Computed values

| Compound | Space group | System | Functional | Remark | Result | experiment |
|---|---|---|---|---|---|---|
| hafnium zirconium selenide HfZrSe4 | - | neutral zirconium vacancy (VZr) in a sheet, 24-atom cell | r2SCAN | doubtful: the cell's symmetry or starting geometry may have kept it from a lower structure | average outward relaxation of the first-neighbor shell around the defect -0.065 Å; maximum host-atom displacement Δr_max 0.201 Å | - |
| rock-salt KCl | Fm-3m | (001) surface, 15.6 Å film | AM05 | doubtful: it includes the strain energy of another functional's geometry | specific surface energy 0.1 J m⁻² | surface energy = 0.11 J/m² (single crystal, (001) face, 298 K, in air, cleavage) |
| Sn2SiGeO8 | Pm | - | PBE | - | volume 11 Å3/atom | - |
| SiC3 | P-4m2 | - | PBE | doubtful: the cell and its end members may not have kept one structure | ΔE_mix vs. Fd-3m C and Fd-3m Si 390.1 meV atom⁻¹ | - |
| CdBiS2Br | C2/m, no. 12 | - | LDA | doubtful: it includes the strain energy of another functional's geometry | ΔE_f -0.7 eV per atom | - |
| WMoS2Te2 | Cm, no. 8 | nanosheet, 1 layer | PBE+D3(BJ) | - | computed energy gap 1.2 eV | - |
| B1 hafnium monocarbide | - | (001) face, 9.3 Å film | r2SCAN | - | density of states within about 0.2 eV of the Fermi energy 0.125 states/eV per atom | - |
| Mo3S4SeTe | Cm | sheet, 3 layers | PET-OMat-S+D3(BJ) (machine-learned potential) | - | energy of cleavage 0.5 J m⁻² | - |
| HfFe2 intermetallic | Fd-3m, no. 227 | - | PBE | - | density of states within about 0.4 eV of the Fermi energy 0.857 states/eV per atom; spin polarization ratio near the Fermi energy -9.52 %; largest on-site spin moment 1.775 Bohr magnetons | - |
| GeSi11 | P3m1, no. 156 | - | PBEsol | - | lattice constant a 3.844 Å; lattice constant c 19.06 Å | - |
| zirconium oxide | Pca2_1, no. 29 | neutral oxygen vacancy (VO) (4-fold site), 24-atom cell | LDA | - | computed largest eigenvalue gap in the neighborhood of the Fermi level 2.202 eV; computed E_LUMO − E_HOMO 0.994 eV | ZrO2 (phase not stated): band gap = 5.8 eV (gate oxide) |
| CeRh2P2 | P4/nmm | - | PBEsol | - | volume 16 Å3/atom | - |
| Cs3BrI2 | Cmmm, no. 65 | (100) face, 6.3 Å film | PW91 | - | ionization potential 4.9 eV | - |
| Fe3Ni2 intermetallic | R-3m, no. 166 | - | PBEsol | - | ΔE_f 0.1 eV per atom | - |
| YCI | C2/m, no. 12 | nanosheet, 2 layers | PBE+D3(BJ) | - | work function φ 4.4 eV | - |
| cotunnite-type calcium dihydride | - | calcium-site antimony (SbCa), 1 in 8 | PBEsol | - | lattice constant a 5.598 Å; b 3.640 Å; lattice constant c 6.653 Å; avg. dopant–NN distance (9 neighbors) 2.477 Å; relative change in volume per atom -1.315 % | - |